{"compound": "In5N2P2As", "space_group": "Imm2, No. 44", "method": "PBEsol", "shear modulus (Hill average) [GPa]": 32.49, "Young's modulus (Hill average) [GPa]": 86.24, "Poisson's ratio (Hill average)": 0.327, "Vickers hardness (empirical estimate) [GPa]": 4.905, "longitudinal speed of sound in a polycrystal [km/s]": 4.688, "transverse speed of sound in a polycrystal [km/s]": 2.375}
{"compound": "Zr2Ti2PbGa intermetallic", "space_group": "I4mm, No. 107", "method": "MACE-MPA-0 (machine-learned potential)", "shear modulus (Hill average) [GPa]": 43.61, "Young's modulus (Hill average) [GPa]": 114.5, "elastic constant C11 [GPa]": 124.4, "elastic constant C12 [GPa]": 82.78, "elastic constant C13 [GPa]": 83.72, "elastic constant C33 [GPa]": 180.1}
{"compound": "Pd7Pb intermetallic", "space_group": "I4/mmm, No. 139", "method": "PET-OMAD-S (machine-learned potential)", "shear modulus (Hill average) [GPa]": 43.55, "Young's modulus (Hill average) [GPa]": 120.2, "elastic constant C11 [GPa]": 204.0, "elastic constant C12 [GPa]": 139.7, "elastic constant C13 [GPa]": 153.2, "elastic constant C33 [GPa]": 200.1}
{"compound": "W2TiAl intermetallic", "space_group": "P42/mmc, No. 131", "method": "PET-OMAD-S (machine-learned potential)", "shear modulus (Hill average) [GPa]": 89.22, "Young's modulus (Hill average) [GPa]": 232.1, "elastic constant C11 [GPa]": 366.0, "elastic constant C12 [GPa]": 110.1, "elastic constant C13 [GPa]": 115.8, "elastic constant C33 [GPa]": 332.6}